According to hybrid DFT (HSE06), CaMg2N2O8 [P-3] has a volume of 11.8 Å³/atom.